ScInGaN3 (P3m1) by DFT (PBEsol) => unit-cell edge length a 3.163 Å, lattice parameter c 7.627 Å, ρ 6.824 g/cm3, average distance from each atom to its closest neighbor 2.203 Å, shortest interatomic distance d<sub>min</sub> 2.167 Å